Calculations on TiNbGa6 (space group P4/mmm, tetragonal) with PBEsol yield a ΔEf of -0.4 eV per atom.
Calculations on Sc5InGaN7 (space group R3m, rhombohedral) with PBEsol (remark: doubtful) yield a lattice contribution to the c-axis thermal conductivity at 300 K of 5.799 W/m·K.
Calculations on Sc3W2Se (space group Immm, orthorhombic) with r2SCAN+SOC yield an atomic volume of 20 Å^3/atom.
With PBEsol, we obtain for MgAsO3 (space group R-3) a calculated band-gap energy of 1.9 eV.
In the lab, In2Te5 (phase not stated) shows a formation enthalpy of -175.3 kJ/mol, or -0.2596 eV/atom (298.15 K). With LDA, we obtain for In2Te5 (space group C2/m) (remark: doubtful: it includes the strain energy of another functional's geometry) a ΔEf of -0.2 eV per atom.
Calculations on Ag2Cu3Al2 (space group C2/m, monoclinic) (-2% [001] uniaxial strain) with r2SCAN-L yield a calculated band-gap energy of 0.0 eV.
With r2SCAN+D4+SOC, we obtain for GaAl3P2Sb2 (space group P-4m2, tetragonal) (uniaxial ε_[001] = +2%, ε⊥ = 0) a calculated minimum direct band gap of 0.959 eV.
Calculations on KRhS2 (space group P-3m1) with r²SCAN yield a volumetric mass density of 4.230 g cm⁻³, an avg. NN distance rNN of 2.595 Å, an a of 3.657 Å, a c-axis length of 6.987 Å and an average nearest-neighbor distance at the 8-coordinate K site of 3.229 Å.
Calculations on La2YCl3 (space group C2/m, monoclinic) with HSE06+D3(BJ) yield a calculated band-gap energy of 0.0 eV.
Calculations on CaSn2Br6 (space group R-3m, rhombohedral) with r2SCAN+rVV10 yield a volumetric mass density of 4.200 g cm⁻³, an avg. NN distance rNN of 2.962 Å, an a of 4.274 Å, a c-axis length of 56.77 Å and an average nearest-neighbor distance at the 6-coordinate Sn site of 2.990 Å.
Calculations on CuAg (space group P6/mmm) with HSE06 yield a minimum optical phonon frequency ω_min at the Γ point (imaginary modes negative) of -61.53 cm⁻¹.
Calculations on InAl4N5 (space group Imm2, orthorhombic) with r²SCAN yield a minimum optical phonon frequency ω_min at the Γ point (imaginary modes negative) of 127.9 cm⁻¹, a mean κ_lat (T = 300 K) of 83.53 W/m·K and an isotopically pure lattice thermal conductivity κ_pure at 300 K, averaged over x, y and z of 83.83 W/m·K.
Calculations on Ta4Zr2C3 (space group P3m1, trigonal) with LDA yield a ΔEf of -0.6 eV per atom.
In experiments on CdCl2 (R-3m), the density is 4.05 g/cm³ (given as relative density). Calculations on cadmium dichloride (space group P-3m1, trigonal) with r2SCAN+D3(BJ) yield a volumetric mass density of 4.113 g cm⁻³, an avg. NN distance rNN of 2.642 Å, an a of 3.838 Å and an average nearest-neighbor distance at the 6-coordinate Cd site of 2.642 Å.
Calculations on Ba2SnGe (space group Amm2, orthorhombic) with r²SCAN yield a minimum optical phonon frequency ω_min at the Γ point (imaginary modes negative) of 66.39 cm⁻¹.
With PBEsol, we obtain for ScTiIr (space group P-62m, hexagonal) a single-crystal elastic constant C33 of 199.5 GPa, a single-crystal elastic constant C44 of 36.30 GPa, a Poisson's ratio νH in the Hill approximation of 0.392, a longitudinal sound speed in the polycrystalline material of 4.600 km s⁻¹, a polycrystalline shear wave velocity of 1.942 km s⁻¹ and an elastic-constant Debye temperature TD of 251.1 K.
With r2SCAN+D3(BJ)-ATM, we obtain for LiNa2BiBr6 (space group R3) an atomic volume of 30 Å^3/atom.
Calculations on In2AlGaB2As6 (space group P1, triclinic) with PBEsol yield a ΔEf of -0.1 eV per atom.
Calculations on Rb2MgCdAs2 (space group P-4m2, tetragonal) with BEEF-vdW yield a polycrystalline shear modulus in the Voigt-Reuss-Hill approximation of 14.51 GPa, a polycrystalline Young's modulus (Hill) of 35.64 GPa, a single-crystal elastic constant C11 of 54.05 GPa, a single-crystal elastic constant C12 of 9.30 GPa and a single-crystal elastic constant C13 of 12.04 GPa.
With r²SCAN, we obtain for BaLa2Fe (space group R3m) an atomic volume of 36 Å^3/atom.
With PET-OMat-S+D3(BJ) (machine-learned potential), we obtain for Rb3Ag3Sb2 (space group R-3m) an atomic volume of 33 Å^3/atom.
With LDA (VWN), we obtain for AgCuSn (space group I4mm) a calculated band-gap energy of 0.0 eV.
Calculations on L12 PtFe3 with HSE06 yield a calculated band-gap energy of 0.0 eV.
Calculations on In4Ga2AlAsSb6 (space group Cm) with PET-MAD-S 1.6 (machine-learned potential) yield an atomic volume of 31 Å^3/atom.